Simulation summary

Y2MnCo2 in Immm / TM (remark: doubtful: it includes the strain energy of another functional's geometry) / energy of formation -0.05 eV/atom